Formula, Method, Remark, Result
PtTc on amorphous SiO2, r2SCAN, a learned potential made the glass, effective metal work function 4.881 eV; workfunction of the detached gate metal 4.848 eV; rigid work of separation 0.937 J m-2
Ti3Co on amorphous SiO2, r2SCAN, a learned potential made the glass, effective metal work function 3.663 eV; workfunction of the detached gate metal 3.442 eV; rigid work of separation 2.946 J m-2
crystalline Ta3MoN4 on amorphous HfO2, r2SCAN, a learned potential made the glass; this method failed its lab check, effective metal work function 4.518 eV
"crystalline W3ZrN4 on amorphous HfSiO4, with 2 interfacial O atoms per nm²", r2SCAN, a learned potential made the glass; this method failed its lab check, effective metal work function 5.288 eV
crystalline PdRu on amorphous HfSiO4, r2SCAN, a learned potential made the glass; this method failed its lab check, effective metal work function 5.091 eV
"largely disordered AlIr on amorphous Al2O3, with 2 interfacial O atoms per nm²", r2SCAN, a learned potential made the glass; this method failed its lab check, effective metal work function 4.766 eV
NbTi on amorphous HfSiO4, r2SCAN, a learned potential made the glass; this method failed a lab check: effective work function on HfO₂, effective metal work function 4.019 eV
"largely disordered CaCd on amorphous ZrO2, with 2 interfacial O atoms per nm²", r2SCAN, a learned potential made the glass; this method failed its lab check, effective metal work function 3.480 eV
"largely disordered ReSc on amorphous ZrO2, with 2 interfacial O atoms per nm²", r2SCAN, a learned potential made the glass; this method failed its lab check, effective metal work function 3.572 eV
largely disordered NbNi on amorphous Al2O3 with 4.5 O/nm² between them, r2SCAN, a learned potential made the glass; this method failed its lab check, effective metal work function 4.011 eV
crystalline ZrN on amorphous HfSiO4 with 7 O/nm² between them, r2SCAN, a learned potential made the glass; this method failed its lab check, effective metal work function 4.635 eV
Ti3Ag on amorphous HfO2, r2SCAN, a learned potential made the glass; this method failed a lab check: effective work function on HfO₂, effective metal work function 3.586 eV
"crystalline W3MoC4 on amorphous ZrO2, with 2 interfacial O atoms per nm²", r2SCAN, a learned potential made the glass; this method failed its lab check, effective metal work function 4.680 eV
crystalline W3ZrC4 on amorphous Al2O3 with 7 O/nm² between them, r2SCAN, a learned potential made the glass; this method failed its lab check, effective metal work function 4.434 eV
crystalline YZrN2 on amorphous Al2O3 with 2 O/nm² between them, r2SCAN, a learned potential made the glass; this method failed its lab check, effective metal work function 4.014 eV
"largely disordered Ca3Lu on amorphous ZrO2, with 7 interfacial O atoms per nm²", r2SCAN, a learned potential made the glass; this method failed its lab check, effective metal work function 3.347 eV
crystalline Mo3Pt on amorphous HfO2, r2SCAN, a learned potential made the glass; this method failed its lab check, effective metal work function 4.075 eV
"crystalline Mo3Pb on amorphous HfO2, with 4.5 interfacial O atoms per nm²", r2SCAN, a learned potential made the glass; this method failed its lab check, effective metal work function 4.379 eV
Hf3Ru on amorphous SiO2, r2SCAN, a learned potential made the glass, effective metal work function 3.807 eV; workfunction of the detached gate metal 3.410 eV; rigid work of separation 2.825 J m-2